DFT results

[r2SCAN with spin–orbit coupling] cubic ZnCd7Te8 [F-43m], n-type conduction: thermopower at 300 K for a doping level of 1e+18 cm⁻³ = -198 uV/K, thermopower at 300 K for a doping level of 1e+19 cm⁻³ = -65 uV/K
[HSE06 with spin–orbit coupling] Dion–Jacobson layered perovskite Nb2LaCsO7, n-type conduction: thermopower at 600 K for a doping level of 1e+18 cm⁻³ = -576 uV/K, thermopower at 600 K for a doping level of 1e+19 cm⁻³ = -378 uV/K, thermopower at 600 K for a doping level of 1e+20 cm⁻³ = -189 uV/K, thermopower at 600 K for a doping level of 1e+21 cm⁻³ = -40 uV/K
[r2SCAN+U and PBEsol+U] V4SiSe4S4 [F-43m]: elastic constant C46 = 0.1 GPa
[DFT-r2SCAN] wurtz-stannite CdAg2SiS4: Si rms vibrational amplitude per axis at 0 K = 4.9 pm, Si rms vibrational amplitude per axis at 300 K = 10.1 pm, S rms vibrational amplitude per axis at 0 K = 5.4 pm, S rms vibrational amplitude per axis at 300 K = 12.3 pm, Ag rms vibrational amplitude per axis at 0 K = 5.6 pm, Ag rms vibrational amplitude per axis at 300 K = 18.0 pm
[DFT-r2SCAN] tetragonal lithium oxide [P42/mnm], at 300 K: force from third-order IFCs as % of that from second-order IFCs at classical thermal displacements = 20, Γ_4ph as a percentage of Γ_total for heat-carrying phonons = 6, Wigner coherence term as a percentage of total κ_L = 3
[r2SCAN+rVV10] rhombohedral UNa8O6 [R-3]: centroid of the phonon DOS = 257 1/cm, first-moment Debye temperature = 492 K, largest phonon band gap = 47 1/cm, ZPE = 47.7 meV atom⁻¹, c_v at 298 K = 0.626 kJ/(kg K)
[r2SCAN+rVV10] monoclinic Ga2CaBa2As4 [C2/m], at 600 K: force from third-order IFCs as % of that from second-order IFCs at classical thermal displacements = 29, Γ_4ph as a percentage of Γ_total for heat-carrying phonons = 10, Wigner coherence term as a percentage of total κ_L = 14
[r2SCAN+U] manganocolumbite (manganese niobate), at 300 K: lattice thermal conductivity = 5.3 W/mK, κ_L (isotopically pure) = 5.3 W/mK, polycrystalline lattice thermal conductivity (100 nm grain size) = 3.9 W/mK, lattice thermal diffusivity (D_lat) = 2.0 mm²/s, isochoric volumetric heat capacity = 2.67 MJ/(m³ K), heat-capacity-weighted relative anharmonic linewidth (% of phonon frequency) = 1.9